With r2SCAN+rVV10, we obtain for K2AgAuCl6 [C2/m] a magnetic moment of 0.00 μB per atom. With DFT (r2SCAN), we obtain for U2GeN2 [I4/mmm, #139] (remark: the magnetic order is undecided) a magnetic moment of 0.00 μB per atom. Calculations on Mn2FeO6 [Pc, #7] with r2SCAN+U yield a magnetic moment of 0.44 μB per atom. With DFT (r2SCAN), we obtain for HfCuSiAs [P4/nmm, #129] a magnetic moment of 0.00 μB per atom. With DFT (PBE), we obtain for Rb3LaBr6 [R-3c] a magnetic moment of 0.00 μB per atom. Calculations on Ba6FeO7 [Immm] with r2SCAN+U yield a magnetic moment of 0.00 μB per atom. Calculations on LaTe [P63/mmc, #194] with DFT (r2SCAN) yield a magnetic moment of 0.00 μB per atom. Calculations on Ag2AcBS4 [I-42m, #121] with DFT (r2SCAN) yield a magnetic moment of 0.00 μB per atom. With DFT (r2SCAN), we obtain for ScMnSi [P-62m, #189] a magnetic moment of 0.00 μB per atom. With r2SCAN+rVV10, we obtain for Cs2LiLaBr6 [R-3m, #166] a magnetic moment of 0.00 μB per atom. Calculations on NaAuCO3 [P4/mcc] with DFT (r2SCAN) yield a magnetic moment of 0.00 μB per atom. With DFT (r2SCAN), we obtain for Cs3AuSn4 [Imm2, #44] a magnetic moment of 0.00 μB per atom. With DFT (r2SCAN), we obtain for KLaCo4As4 [P4/mmm, #123] (remark: the magnetic order is undecided) a magnetic moment of 0.00 μB per atom. Calculations on Al5CrO8(OH)2 [P1] with r2SCAN+U yield a magnetic moment of 0.00 μB per atom. Calculations on Cs3AuF6 [C2/m, #12] with DFT (PBEsol) yield a magnetic moment of 0.00 μB per atom. With DFT (r2SCAN), we obtain for TmHf5NiTe2 [Amm2] (remark: 4f moments left out) a magnetic moment of 0.00 μB per atom. Calculations on VAu5Ga2 [Pmc21] with DFT (r2SCAN) yield a magnetic moment of 0.35 μB per atom. With DFT (r2SCAN), we obtain for LiMn4As3 [I-4m2, #119] a magnetic moment of 0.00 μB per atom. With DFT (r2SCAN), we obtain for LaCoH5 [Immm, #71] a magnetic moment of 0.00 μB per atom. Calculations on MnAl2Te4 [P-42m] with r2SCAN+rVV10 yield a magnetic moment of 0.00 μB per atom. With DFT (r2SCAN), we obtain for ScTi4N5 [I4/m] a magnetic moment of 0.00 μB per atom. Calculations on NaWPN4 [I-4, #82] with DFT (PBE) yield a magnetic moment of 0.00 μB per atom. With DFT (r2SCAN), we obtain for Co6NiPt [Fm-3m, #225] a magnetic moment of 1.59 μB per atom. Calculations on Cs4NiO5 [P-1] with r2SCAN+U (remark: the magnetic order is undecided) yield a magnetic moment of 0.10 μB per atom. With DFT (r2SCAN), we obtain for KGeH3 [R3m, #160] a magnetic moment of 0.00 μB per atom. With DFT (r2SCAN), we obtain for LaAgO3 [Pbcm, #57] a magnetic moment of 0.00 μB per atom. With rev-vdW-DF2, we obtain for Ti2CdH2 [I4/mmm, #139] a magnetic moment of 0.00 μB per atom. Calculations on ordered Mg0.25Zn0.75O [Cm, #8] with DFT (r2SCAN) yield a magnetic moment of 0.00 μB per atom. Calculations on K2HfI6 [Fm-3m, #225] with r2SCAN+rVV10 yield a magnetic moment of 0.00 μB per atom. Calculations on ZrGa2 [Cmmm] with DFT (r2SCAN) yield a magnetic moment of 0.00 μB per atom. With r2SCAN+U, we obtain for Sr3Co3O8 [P-3m1, #164] a magnetic moment of 0.50 μB per atom. With DFT (r2SCAN), we obtain for Cs2Au2SnS4 [Fddd, #70] a magnetic moment of 0.00 μB per atom.